Crystal	Space group	Case	Method	Result
VMn	Pm-3m	+3.6% shear strain between [001] and [110]	DFT (PBEsol)	mean NN distance 2.415 Å; min. Mn–1NN distance 2.415 Å; longest Mn–neighbour distance in the first coordination sphere 2.498 Å
Tl2O	-	2D slab, in-plane ε_xx = ε_yy = -3%	DFT (r2SCAN)	mean NN distance 2.514 Å; out-of-plane distance between the outermost atoms 3.117 Å; min. Tl–1NN distance 2.514 Å; longest Tl–neighbour distance in the first coordination sphere 2.514 Å
CoNi3Si8	Pmmm, #47	ε_biax = +2% in the (001) plane, all other strains zero	DFT (PBE)	mean NN distance 2.354 Å; min. Si–1NN distance 2.336 Å; longest Si–neighbour distance in the first coordination sphere 2.389 Å
CeMg	Pm-3m, #221	+2.4% strain along [001], no Poisson relaxation	DFT (PBEsol)	mean NN distance 3.280 Å; min. Mg–1NN distance 3.280 Å; longest Mg–neighbour distance in the first coordination sphere 3.280 Å
SrPbTi2O6	Pmm2	on the lattice of SrPbZr2O6	DFT (PBE)	mean NN distance 2.051 Å; average distance from the Ti site to its 6 nearest neighbors 2.114 Å
AuTe2I	Pmma, #51	ε_biax = -3% in the (001) plane, all other strains zero	DFT (PBEsol)	mean NN distance 2.807 Å; min. I–1NN distance 3.205 Å; longest I–neighbour distance in the first coordination sphere 3.957 Å
WMo2VS8	Pmm2	+4.5% biaxial strain in the (001) plane, other dimensions held	PBE+D3(BJ)	mean NN distance 2.384 Å; min. V–1NN distance 2.356 Å; longest V–neighbour distance in the first coordination sphere 2.373 Å
LiHgP	F-43m, #216	ε_biax = +3% in the (111) plane, all other strains zero	DFT (PBE)	mean NN distance 2.682 Å; min. Hg–1NN distance 2.683 Å; longest Hg–neighbour distance in the first coordination sphere 2.734 Å
FeCdIn8	C222	+5.4% shear strain between [010] and [100]	DFT (PBEsol)	mean NN distance 2.699 Å; min. In–1NN distance 2.641 Å; longest In–neighbour distance in the first coordination sphere 3.559 Å
CoNiGeSi	P21, #4	ε_biax = -1.5% in the (100) plane, all other strains zero	DFT (PBE)	mean NN distance 2.347 Å; min. Ge–1NN distance 2.399 Å; longest Ge–neighbour distance in the first coordination sphere 2.869 Å
GeSi3O8	Cmmm, #65	ε_biax = +2.4% in the (001) plane, all other strains zero	DFT (PBEsol)	mean NN distance 1.790 Å; min. O–1NN distance 1.773 Å; longest O–neighbour distance in the first coordination sphere 1.956 Å
La3Al	Pm-3m, #221	in the La3Zn lattice	DFT (PBEsol)	mean NN distance 3.429 Å; average distance from the Al site to its 12 nearest neighbors 3.429 Å